First-principles data

Calculations on the (110) surface of BaZn2 in Imma (6.3 Å film) with HISS (remark: doubtful: it includes the strain energy of another functional's geometry) yield a specific surface energy of 0.61 J/m².